Computed values

| formula | system | functional | remark | result |
|---|---|---|---|---|
| an O vacancy with added 2 H near the interface of Al2O3 on Al0.25Ga0.75N(0001) | 0.8 Å into the amorphous Al2O3 from interface 1, the Ga face, (0001), of Al0.25Ga0.75N against Al2O3 | TASK | one site in one model; a metastable level in HSE06; the passivant doesn't stay bonded at the defect; the same calculation in HSE06 missed its lab check | trap energy ET − EV for the +2/+1 transition, with respect to the Al0.25Ga0.75N valence band 3.13 eV; trap energy ET − EV for the +1/0 transition, with respect to the Al0.25Ga0.75N valence band 0.87 eV |
| N substituting for O near the SiO2/Al0.25Ga0.75N interfaces on both polar faces | 1.2 Å into the amorphous SiO2 from interface 2, the N face, (000-1), of Al0.25Ga0.75N against SiO2, at a site bonded to 2 Si | HSE06 hybrid DFT | one site in one model; one charge is only metastable; includes a wider rearrangement of the stack; not converged with the cell's size; this method missed its lab check | trap energy ET − EV for the +3/+2 transition, with respect to the Al0.25Ga0.75N valence band -0.57 eV; E_CBM(Al0.25Ga0.75N) − ε(+3/+2) 4.29 eV; +3/+2 trap level above the valence band edge of amorphous SiO2 0.29 eV; trap level (+3/+2) below EC of a-SiO2 7.18 eV |
| N vacancy near the interface of Si3N4 on polar Al0.25Ga0.75N surfaces | 3.9 Å into the Al0.25Ga0.75N from interface 1, the metal face, (0001), of Al0.25Ga0.75N against Si3N4 | r2SCAN meta-GGA | one site in one model; the same calculation in HSE06 missed its lab check | trap energy ET − EV for the +3/+1 transition, with respect to the Al0.25Ga0.75N valence band 0.08 eV; trap energy ET − EV for the +1/0 transition, with respect to the Al0.25Ga0.75N valence band 2.35 eV; trap energy ET − EV for the 0/-1 transition, with respect to the Al0.25Ga0.75N valence band 2.69 eV |